Within r2SCAN meta-GGA, a (100) slab of Mg-Sc-Zn compound Mg2ScZn (space group #139) (d_slab = 4.5 Å) is found to have a DOS near E_F (about ±0.2 eV) of 0.579 states/eV per atom.
Within DFT (PBEsol), Ag replacing In (AgIn) in hexagonal GdInO3 (substituted fraction x = 1/6) is found to have a net spin magnetisation per cell of 42 μB and a maximum site-projected spin moment of 6.863 μB.
Within DFT (PBEsol), a (001) slab of Fe-Pt-Pd-Ni compound Fe2Pt2PdNi2 (space group #12) (d_slab = 11.7 Å) is found to have a DOS near E_F (about ±0.2 eV) of 0.918 states/eV per atom, a spin polarization near the Fermi level of -58.01 % and a maximum site-projected spin moment of 3.215 μB.
Within r2SCAN meta-GGA, the (11-20) surface of NbInS2 (space group P-6m2) (8.2 Å film) is found to have a calculated E_g of 0.00 eV.
KRuTeO6 (space group P312) was studied in HSE06 hybrid DFT (remark: not the ground state), where its maximum site-projected spin moment equals 1.804 μB.
Within r2SCAN meta-GGA, Ni replacing Co (NiCo) (next to 8 Si) in MoCo3Si5 (molybdenum cobalt silicide) (space group #119) (substituted fraction x = 1/12) is found to have a lattice parameter a of 3.805 angstrom, a length of lattice vector c of 16.32 angstrom, an avg. dopant–NN distance (8 neighbors) of 2.341 angstrom and a ΔV/V (per-atom volumes) of 0.144 %.
Within HSE06 hybrid DFT, a (110) slab of Fe-Co-Pt compound Fe2CoPt3 (space group #10) (d_slab = 9.2 Å) is found to have a calculated E_g of 0.00 eV.
Zn replacing Pt (ZnPt) in CaF2-type PtAl2 (substituted fraction x = 1/8) was studied in DFT (PBEsol), where its substitutional energy equals 2.43 eV.
the Mn-Co-Ni compound Mn2Co2Ni5 (space group #12) was studied in r2SCAN meta-GGA (remark: doubtful: two programs disagree under PBEsol), where its imaginary part of the refractive index at 589 nm equals 3.792.
Within r2SCAN meta-GGA, neutral Ga on the P site (GaP) in Ga3AlPAs3 (space group #25) (32 atoms per supercell) is found to have an average outward displacement of the defect's nearest neighbors of 0.065 angstrom and a max. displacement of host atoms of 0.152 angstrom.
WGaSe4 (tungsten gallium selenide) (space group #12) was studied in DFT (PBEsol), where its mean atomic volume equals 21.1 Å³/atom.
A (001) slab of A15 Mo (d_slab = 8.1 Å) was studied in r2SCAN meta-GGA, where its γ_surf equals 2.98 J/m2. Experiment gives Mo (Im-3m) a mean surface energy of 1.96 J/m² (solid at melting point).
Within r2SCAN meta-GGA, the neutral Ta vacancy (VTa) (site 3 of 7) in Ta-Cr compound Ta13Cr3 (space group #38) (32-site supercell, μ_Ta at the Ta-rich limit) is found to have a formation energy E_f of 3.35 eV.
N substituting for S (site 8 of 9) in a sheet of W2Mo3S9Se (11.1% N) was studied in TASK (remark: doubtful), where its work function Φ equals 5.78 eV.
Within DFT (PBEsol), a (100) slab of Zr-Pt-Ni compound Zr2PtNi2 (space group #127) (d_slab = 3.4 Å) (remark: doubtful) is found to have a DOS near E_F (about ±0.2 eV) of 1.052 states/eV per atom.
A (010) slab of Rh-Cu-Al compound RhCu5Al6 (space group #65) (d_slab = 6.3 Å) was studied in HSE06 hybrid DFT (remark: doubtful), where its DOS near E_F (about ±0.2 eV) equals 0.227 states/eV per atom.
A (100) slab of HoAgTe2 (holmium silver telluride) (space group #113) (d_slab = 3.5 Å) was studied in DFT (PBEsol), where its avg. NN distance r_NN equals 2.711 angstrom, its film thickness measured between the outermost atomic centers equals 2.901 angstrom and its minimum distance between any two atoms equals 2.596 angstrom.
Within HSE06 hybrid DFT, neutral Ag on the Bi site (AgBi) in Sr2Ag2PBi (space group #156) (24 atoms per supercell) is found to have a DOS near E_F (about ±0.4 eV) of 0.213 states/eV per atom.
Within HSE06 hybrid DFT, Ir replacing Si (IrSi) in chalcopyrite ZnSiP2 (substituted fraction x = 1/10) is found to have a calculated largest eigenvalue gap in the neighborhood of the Fermi level of 0.570 eV, a calculated gap between the highest occupied and lowest unoccupied levels of 0.501 eV, a net spin magnetisation per cell of 1 μB and a maximum site-projected spin moment of 0.312 μB. In experiments on undoped ZnSiP2 (chalcopyrite, I-42d), the band gap is 2.1 eV.
The neutral vanadium vacancy (Vac_V) (14-fold site) in V-Ni compound V8Ni (space group #139) (27-site supercell, μ_V at the V-rich limit) was studied in r2SCAN meta-GGA, where its formation energy E_f equals 2.75 eV.
A 2D form of SnSSe (space group #186) (4 layers thick) was studied in DFT-LDA, where its cleavage energy E_cl equals 0.22 J/m2.
The neutral Hf vacancy (VHf) (site 1 of 2) in Hf2ZrNbN4 (hafnium zirconium niobium nitride) (space group #25) (32 atoms per supercell) was studied in r2SCAN meta-GGA, where its average outward displacement of the defect's nearest neighbors equals 0.054 angstrom and its max. displacement of host atoms equals 0.125 angstrom.
The (110) surface of K2Pd2CoS4 (space group Fmmm) (5.3 Å film) was studied in HSE06 hybrid DFT, where its total magnetic moment per atom equals 0.33 Bohr magnetons per atom.
F replacing Si (FSi) (site 1 of 3) in orthorhombic BaSi2 (space group #62) (F doping level: 3.12%) was studied in HLE17 (remark: doubtful: the result may have an error that comes from the set-up or the analysis), where its maximum site-projected spin moment equals 0.161 μB.